Calculated properties

Compound	Case	Functional	Remark	Result
Al2O3-on-GaN heterostructure with (0001) substrate orientation	interstitial H (charge +1; 5.3 Å into the amorphous Al2O3 from the interface at the N face (000-1) of GaN; nearest its centre are H at 0.0 Å, O at 1.0 Å and O at 1.7 Å) in a stack	PBEsol on HSE06 geometries	atoms' shifts narrowly missed their lab check; one small model of the interface; the glass has partly ordered; includes a wider rearrangement of the stack	defect-induced initial-state Al 2p CLS of a single atom at 2.5 Å from the centre of the defect 0.53 eV; defect-induced initial-state O 1s CLS of a single atom at 2.5 Å from the centre of the defect 0.39 eV; defect-induced initial-state O 1s CLS of a single atom at 2.8 Å from the centre of the defect 0.45 eV; initial-state O 1s core-electron binding energy shift (ΔCEBE) induced by the defect on one atom lying 3.1 Å from its centre, the lower in value of 2 classes at that radius -0.02 eV; change in O 1s binding energy on introducing the defect (initial-state model, single atom, higher in value of 2 kinds of site 3.1 Å from the defect centre) 0.32 eV; defect-induced initial-state Al 2p CLS of a single atom at 3.2 Å from the centre of the defect 0.35 eV
Al2O3-covered 4H-SiC(0001)	O vacancy (charge +2; 2.9 Å into the amorphous Al2O3 from the interface at the Si face (0001) of 4H-SiC; nearest its centre are Al at 2.2 Å, O at 2.3 Å and Al at 2.4 Å) in a stack	PBEsol on HSE06 geometries	atoms' shifts narrowly missed their lab check; one small model of the interface; includes a wider rearrangement of the stack; atoms move off their sites	initial-state ΔBE(Al 2p) due to the defect (avg. of 2 atoms, lower ΔBE of 2 site types 3.0 Å from defect center) 0.17 eV; change in Al 2p binding energy on introducing the defect (initial-state model, single atom, higher in value of 2 kinds of site 3.0 Å from the defect centre) 0.66 eV; initial-state O 1s core-electron binding energy shift (ΔCEBE) induced by the defect on one atom lying 3.0 Å from its centre, the lower in value of 2 classes at that radius 0.50 eV; change in O 1s binding energy on introducing the defect (initial-state model, single atom, higher in value of 2 kinds of site 3.0 Å from the defect centre) 0.62 eV; initial-state O 1s core-electron binding energy shift (ΔCEBE) induced by the defect on one atom lying 3.1 Å from its centre, the lower in value of 2 classes at that radius 0.41 eV; change in O 1s binding energy on introducing the defect (initial-state model, single atom, higher in value of 2 kinds of site 3.1 Å from the defect centre) 1.63 eV
a-Al2O3/bixbyite In2O3(001)	O vacancy with added F (charge +1; 1.4 Å into the amorphous Al2O3 from the interface; nearest its centre are F at 0.0 Å, Al at 1.7 Å and O at 2.5 Å) in a stack	PBEsol on HSE06 geometries	atoms' shifts narrowly missed their lab check; one small model of the interface	defect-induced initial-state Al 2p CLS of a single atom at 1.7 Å from the centre of the defect 0.48 eV; defect-induced initial-state O 1s CLS of a single atom at 2.5 Å from the centre of the defect 0.51 eV; defect-induced initial-state O 1s CLS of a single atom at 2.7 Å from the centre of the defect 0.28 eV; defect-induced initial-state In 3d CLS of a single atom at 2.7 Å from the centre of the defect 0.58 eV; defect-induced initial-state O 1s CLS of a single atom at 2.8 Å from the centre of the defect 0.43 eV; defect-induced initial-state Al 2p CLS of a single atom at 2.8 Å from the centre of the defect 0.55 eV
Al2O3/In-terminated InP(001)	P on In's site (charge +2; 0.4 Å into the InP from the interface; nearest its centre are P at 0.0 Å, O at 1.5 Å and O at 1.5 Å) in a stack	PBEsol on HSE06 geometries	atoms' shifts narrowly missed their lab check; one small model of the interface; includes a wider rearrangement of the stack; atoms move off their sites	defect-induced initial-state Al 2p CLS of a single atom at 3.1 Å from the centre of the defect 0.91 eV; defect-induced initial-state O 1s CLS of a single atom at 3.1 Å from the centre of the defect 0.72 eV; defect-induced initial-state O 1s CLS of a single atom at 3.4 Å from the centre of the defect 0.89 eV; defect-induced initial-state In 3d CLS of a single atom at 3.5 Å from the centre of the defect 0.54 eV; defect-induced initial-state In 3d CLS of a single atom at 3.6 Å from the centre of the defect 0.42 eV; defect-induced initial-state P 2p CLS of a single atom at 3.8 Å from the centre of the defect 0.23 eV